First-principles data

At the r²SCAN level, a Zn atom (neighbours O at 1.94 and 1.97 Å; H at 1.64 Å; nearest metal Zn at 2.45 Å; 1.45 Å from the defect) at an O vacancy holding one H (charge 0; as H on metal; the missing O was bonded to 1 In and 2 Zn; nearest metals Zn at 1.5 Å, Zn at 2.2 Å, In at 2.3 Å, Ga at 3.0 Å and Zn at 3.4 Å) in underdense amorphous InGaZnO4 of density 5.53 g/cm³ (remark: not checked against measurements; a learned potential made the glass; it may ionize in a larger cell; the isotropic part lacks core polarization; this form is never the stable one in HSE06) shows an isotropic ⁶⁷Zn hyperfine coupling of 148 MHz, a principal ⁶⁷Zn hyperfine value (smallest in size) of 134 MHz, a principal ⁶⁷Zn hyperfine value (middle in size) of 139 MHz and a principal ⁶⁷Zn hyperfine value (largest in size) of 170 MHz.